DFT results

Crystal  Case  Theory  Remark  Zinc-67 hyperfine interaction along the principal axis of weakest coupling [MHz]  ⁶⁷Zn principal hyperfine coupling constant (intermediate in magnitude) [MHz]  ⁶⁷Zn principal hyperfine coupling constant (largest in magnitude) [MHz]
wurtzite zinc monoxide  complex of N at the O position and Ag at the Zn position, charge -1, spin 1/2, about C3v symmetry, nucleus: Zn with 1 N at 1.92 Å and 3 O at 1.99 to 2.02 Å, 1.92 Å from the atom with the most spin, mean of 3 alike  DFT-HSE06  the isotropic part lacks core polarization  -17.2  -18.6  -23.4